Formula	Case	Method	Remark	Change in enthalpy on reaction, ΔH, at 298 K [eV]
reaction Ru(PhEt)(chd)(g) + 37/2 O2(g) → Ru(s) + 14 CO2(g) + 9 H2O(g)	PhEt: ethylbenzene, chd: 1,3-cyclohexadiene	ωB97M-V with measured sublimation enthalpies	this method missed its lab check	-80.27